Calculated properties

The point defect Te_Br in H₆AlO₄Br in C2/c (sublattice concentration 1/4) was studied in GGA-PBEsol, where its energy of substitution equals 3.24 eV.

Within HSE, the Cu₄ZrS₄ (001) surface in I4̄2m (5.3 Å slab) is found to have a computed bandgap energy of 2.41 eV.